Computed values

HSE06 run on α-CaF2, Zn_i migration, path: the lowest for long-range travel, charge 0 (remark: an unconfirmed saddle; not checked against measurements) finished: migration barrier = 1.10 eV, migration volume (positive if pressure raises the barrier) = 3.5 Å³, slope of the migration barrier with tensile biaxial strain in the (001) plane (minimum over orientations) = -53 meV/%, slope of the migration barrier with tensile biaxial strain in the (001) plane (maximum over orientations) = -13 meV/%, slope of the migration barrier with tensile strain under uniaxial stress along [110] (minimum over orientations) = -56 meV/%, slope of the migration barrier with tensile strain under uniaxial stress along [110] (maximum over orientations) = 29 meV/%
PBEsol on r2SCAN geometries run on Ti3SiC2 (space group P63/mmc), Li migration by the vacancy mechanism, on Si's site, paired with a vacancy of Si (remark: not checked against measurements; activation energies built on it missed their lab check) finished: migration barrier (within the (001) plane) = 0.89 eV, top of the highest hop in which the guest moves (above the lowest guest-vacancy pair) = 0.82 eV
PBEsol on r2SCAN geometries run on tetragonal NTi2 (space group P4_2/mnm, tetragonal), vacancy-assisted Ir migration, on Ti's site, paired with a vacancy of Ti (remark: not checked against measurements; activation energies built on it missed their lab check) finished: migration barrier (within the (001) plane) = 2.40 eV, upper bound on the migration barrier (in all three dimensions) = 2.40 eV, top of the highest hop in which the guest moves (above the lowest guest-vacancy pair) = 2.40 eV
PBEsol on r2SCAN geometries run on Ni2Si (space group Pnma), In migration by the vacancy mechanism, on Ni's site, paired with a vacancy of Ni, axes b < a < c (remark: not checked against measurements; activation energies built on it missed their lab check) finished: migration barrier (along [100]) = 1.55 eV, upper bound on the migration barrier (within the (001) plane) = 1.55 eV, upper bound on the migration barrier (in all three dimensions) = 1.68 eV, top of the highest hop in which the guest moves (above the lowest guest-vacancy pair) = 1.03 eV
RPBE run on diffusion of the pair of substitutional Mg and a vacancy on Si sites along the (114)[1-10] symmetric tilt grain boundary in C11b MoSi2 (remark: not checked against measurements) finished: migration barrier (along [1-10]) = 2.45 eV, migration barrier (along [22-1]) = 4.61 eV, migration barrier in the easiest direction minus the bulk's = 1.67 eV
HSE06 on r2SCAN geometries run on cubic CNb (space group Fm-3m, cubic), Si_i migration (remark: not checked against measurements; a hybrid on so coarse a k-mesh is unreliable in a metal) finished: migration barrier (in all three dimensions) = 3.04 eV
PBEsol on r2SCAN geometries run on HfN (space group Fm-3m), V migration by the interstitial mechanism (remark: not checked against measurements) finished: migration barrier (in all three dimensions) = 0.80 eV, solution energy at the highest saddle (against bulk V) = 9.34 eV
RPBE run on diffusion of the pair of substitutional Ti and a vacancy on Rh sites along the Σ3 (112)[1-10] symmetric tilt grain boundary in CsCl-type RhAl (remark: not checked against measurements; a path might leave an antisite behind) finished: migration barrier (along [1-10]) = 2.75 eV
RPBE on r2SCAN geometries run on hexagonal CMo (space group P-6m2, hexagonal), vacancy-assisted vanadium migration, on Mo's site, paired with a vacancy of Mo (remark: not checked against measurements; activation energies built on it missed their lab check) finished: migration barrier (within the (001) plane) = 2.79 eV, upper bound on the migration barrier (in all three dimensions) = 3.21 eV, top of the highest hop in which the guest moves (above the lowest guest-vacancy pair) = 2.23 eV
PBEsol run on cubic BN, K_i migration, path: the lowest for long-range travel, charge +1 (remark: not checked against measurements) finished: migration barrier = 1.48 eV
r2SCAN run on WC (space group P-6m2), Y migration by the vacancy mechanism, on W's site, paired with a vacancy of W (remark: not checked against measurements; activation energies built on it missed their lab check) finished: migration barrier (within the (001) plane) = 4.27 eV, upper bound on the migration barrier (in all three dimensions) = 4.49 eV, top of the highest hop in which the guest moves (above the lowest guest-vacancy pair) = 1.23 eV
PBEsol run on diffusion of the pair of substitutional W and a vacancy on Al sites along the Σ3 (111)[1-10] symmetric tilt grain boundary in CsCl-type IrAl (remark: not checked against measurements) finished: migration barrier (along [1-10]) = 2.03 eV, migration barrier (along [11-2]) = 2.03 eV, migration barrier in the easiest direction minus the bulk's = -1.94 eV, migration barrier in the easiest direction minus the bulk's, plus the segregation energy = -2.72 eV